Simulation summary

When Ga on In's site next to Mg on In's site in bixbyite In2O3 in Ia-3 (charge 0, spin 1/2, on the In site with 6 O at a mean 2.18 Å and the In site with 6 O at a mean 2.19 Å, about C1 symmetry, nucleus: In with 6 O at 2.13 to 2.29 Å, 4.7 Å from the atom with the most spin) is calculated with PBEsol on HSE06 geometries (remark: a lower, rearranged state exists), the indium-115 quadrupole coupling constant eQV_zz/h is -85.2 MHz and the spin density integrated over the atom's Voronoi cell is 0.004 electrons.